Calculated properties

## InPO4 [C222_1, No. 20]
r²SCAN results
average net Bader charge per In atom: 2.06 e
average net Bader charge per P atom: 3.88 e
average net Bader charge per O atom: -1.49 e

## La2CdSi2 [P4/mbm]
r²SCAN results
average net Bader charge per La atom: 1.37 e
average net Bader charge per Cd atom: -0.38 e
average net Bader charge per Si atom: -1.18 e

## CaLaPd4Ge2 [P-6m2, No. 187]
r²SCAN results
average net Bader charge per Ca atom: 1.43 e
average net Bader charge per La atom: 1.61 e
average net Bader charge per Pd atom: -0.71 e
average net Bader charge per Ge atom: -0.10 e

## C15H12BrNO2S [P-1, No. 2]
r²SCAN+rVV10 results
average net Bader charge per C atom: 0.19 e
average net Bader charge per H atom: 0.05 e
average net Bader charge per O atom: -1.18 e
average net Bader charge per N atom: -1.31 e
average net Bader charge per S atom: 0.25 e
average net Bader charge per Br atom: -0.10 e

## Sr3Pa2PuP6 [C2/m, No. 12]
r²SCAN+rVV10 results
average net Bader charge per Sr atom: 1.41 e
average net Bader charge per Pa atom: 1.98 e
average net Bader charge per Pu atom: 1.58 e
average net Bader charge per P atom: -1.63 e

## LiV2I6 [C2]
r²SCAN+U+rVV10 results
average net Bader charge per Li atom: 0.90 e
average net Bader charge per V atom: 1.33 e
average net Bader charge per I atom: -0.59 e

## Pd3Ag2Zn [Cmmm, No. 65]
r²SCAN results
average net Bader charge per Pd atom: -0.23 e
average net Bader charge per Ag atom: 0.09 e
average net Bader charge per Zn atom: 0.52 e

## Ca2YHfBi4 [P2/m, No. 10]
r²SCAN+rVV10 results
average net Bader charge per Ca atom: 1.39 e
average net Bader charge per Y atom: 1.67 e
average net Bader charge per Hf atom: 1.57 e
average net Bader charge per Bi atom: -1.51 e

## ZnNi(CN)4 [P42/mcm]
r²SCAN results
average net Bader charge per Zn atom: 1.39 e
average net Bader charge per Ni atom: 0.80 e
average net Bader charge per C atom: 0.92 e
average net Bader charge per N atom: -1.47 e

## BaPt5Ga3 [Cmcm]
r²SCAN results
average net Bader charge per Ba atom: 1.37 e
average net Bader charge per Pt atom: -0.69 e
average net Bader charge per Ga atom: 0.70 e

## Li4Pd3 [I4/mmm]
r²SCAN results
average net Bader charge per Li atom: 0.84 e
average net Bader charge per Pd atom: -1.12 e

## Ti4Mn2Zn3C3 [C2/c, No. 15]
r²SCAN results
average net Bader charge per Ti atom: 1.53 e
average net Bader charge per Mn atom: 0.66 e
average net Bader charge per Zn atom: -0.64 e
average net Bader charge per C atom: -1.84 e

## Zr4SnC3 [P6_3/mmc, No. 194]
r²SCAN results
average net Bader charge per Zr atom: 1.81 e
average net Bader charge per Sn atom: -0.99 e
average net Bader charge per C atom: -2.09 e

## calcite LuBO3
r²SCAN results
average net Bader charge per Lu atom: 2.30 e
average net Bader charge per B atom: 2.42 e
average net Bader charge per O atom: -1.57 e

## Nb6Cr5Fe [Immm, No. 71]
r²SCAN results
average net Bader charge per Nb atom: 0.44 e
average net Bader charge per Cr atom: -0.33 e
average net Bader charge per Fe atom: -0.97 e

## Ni(IO3)2·4H2O [P2_1/c, No. 14]
r²SCAN+rVV10 results
average net Bader charge per Ni atom: 1.39 e
average net Bader charge per H atom: 0.64 e
average net Bader charge per I atom: 2.68 e
average net Bader charge per O atom: -1.19 e

## RhPtCu3 [C2/m, No. 12]
r²SCAN results
average net Bader charge per Rh atom: -0.13 e
average net Bader charge per Pt atom: -0.38 e
average net Bader charge per Cu atom: 0.17 e

## BaGdNiFeO5 [P4mm]
r²SCAN+U results
average net Bader charge per Ba atom: 1.56 e
average net Bader charge per Gd atom: 2.16 e
average net Bader charge per Ni atom: 1.23 e
average net Bader charge per Fe atom: 1.78 e
average net Bader charge per O atom: -1.35 e

## Ca2GaAl [P4/mmm]
r²SCAN results
average net Bader charge per Ca atom: 1.29 e
average net Bader charge per Ga atom: -1.34 e
average net Bader charge per Al atom: -1.23 e

## Rb2CaCdAs2 [P-4m2, No. 115]
r²SCAN+rVV10 results
average net Bader charge per Rb atom: 0.73 e
average net Bader charge per Ca atom: 1.36 e
average net Bader charge per Cd atom: 0.24 e
average net Bader charge per As atom: -1.53 e

## PbS [P2_1/m, No. 11]
r²SCAN+rVV10 results
average net Bader charge per Pb atom: 0.98 e
average net Bader charge per S atom: -0.98 e

## Y6Al2C [Fm-3m, No. 225]
r²SCAN results
average net Bader charge per Y atom: 1.29 e
average net Bader charge per Al atom: -2.33 e
average net Bader charge per C atom: -2.42 e

## Mg2B2O5 [P1]
r²SCAN results
average net Bader charge per Mg atom: 1.77 e
average net Bader charge per B atom: 2.43 e
average net Bader charge per O atom: -1.68 e

## Cs2MnZr3O8 [R3m]
r²SCAN+U results
average net Bader charge per Cs atom: 0.87 e
average net Bader charge per Mn atom: 1.50 e
average net Bader charge per Zr atom: 2.62 e
average net Bader charge per O atom: -1.39 e